Computed values

GGA-PBE predicts that BaCaReS₆Sr in I4̄ (remark: doubtful: the cell and its end members may not have kept one structure) has a formation energy referenced to the I4/m phases of Ba₂CaReS₆ and Sr₂CaReS₆ of -0.708 meV/atom.